First-principles data

DFT (r2SCAN) gives potassium scandium diphosphate (R3m) a bulk modulus under hydrostatic pressure of 112 GPa and a highest vibration at Γ, without the longitudinal shift of 1129 cm⁻¹.